DFT results

Formula & Case & Functional & Remark & d(Fe–N) for the 4 closest N atoms [Å] & Spring constant along the Fe–N axis for each of the 4 nearest N atoms [eV/Å²] \\
\hline
cubic boron nitride & Fe on the B site (Fe(B)), defect charge -2, spin magnetic moment 3 μ_B & HSE06 & from a small supercell, whose images affect the defect strongly & 1.83 & 20.2 \\